First-principles data

1. HfRh2Zn [Fm-3m], Cu substituting for Rh, 1 in 16: r2SCAN meta-GGA density of states N(E) averaged over approximately EF ± 0.4 eV 0.350 states/eV per atom
2. PdPtLa2P2 [P-6m2]: HSE06 hybrid DFT density of states N(E) averaged over approximately EF ± 0.4 eV 0.249 states/eV per atom
3. MgFeRhPt [F-43m], Zn substituting for Rh, 1 in 8: r2SCAN meta-GGA density of states N(E) averaged over approximately EF ± 0.4 eV 0.622 states/eV per atom, spin polarization near the Fermi level -54.03 %, net spin magnetisation per cell 34.41 μB, largest on-site spin moment 3.514 μB
4. Sc4SbS2 [P21/m], neutral v_Sb defect, supercell of 28 atoms: r2SCAN+SOC density of states N(E) averaged over approximately EF ± 0.4 eV 0.631 states/eV per atom
5. GaCu3Sr4 [Pmm2], Sn_Cu defect (site 2 of 3), 1 of 12 replaced: HSE06 hybrid DFT density of states N(E) averaged over approximately EF ± 0.4 eV 0.536 states/eV per atom
6. Ti5Ge3 [P-31m], Sn_Ge defect, 1 of 18 replaced: r2SCAN meta-GGA density of states N(E) averaged over approximately EF ± 0.4 eV 0.684 states/eV per atom
7. orthorhombic CuLa2O4, Cl_O defect (6-fold site), 1 of 16 replaced: MVS density of states N(E) averaged over approximately EF ± 0.4 eV 0.136 states/eV per atom
8. NbTiZr2N4 [P4mm], neutral v_N defect (next to 1 Ti and 5 Zr), supercell of 32 atoms: rMS-RPBEl density of states N(E) averaged over approximately EF ± 0.4 eV 0.396 states/eV per atom
9. Ga2VNb3C2 [P3m1]: r2SCAN+SOC density of states N(E) averaged over approximately EF ± 0.4 eV 0.442 states/eV per atom
10. PbGaPtBaGe [Aem2]: DFT (PBEsol) density of states N(E) averaged over approximately EF ± 0.4 eV 0.382 states/eV per atom, Hill shear modulus 33.30 GPa, E_VRH 85.86 GPa, highest Γ-point phonon frequency of the simulation cell 212.7 cm⁻¹, isotropic Poisson ratio (VRH) 0.289, longitudinal sound speed in the polycrystalline material 3.429 km s⁻¹
11. Pd4La2As3Te [P-4m2], neutral v_As defect (5-fold site), supercell of 30 atoms: HSE06 hybrid DFT density of states N(E) averaged over approximately EF ± 0.4 eV 0.386 states/eV per atom
12. ZnCu3Ni4 [I4/mmm]: r2SCAN meta-GGA density of states N(E) averaged over approximately EF ± 0.4 eV 1.308 states/eV per atom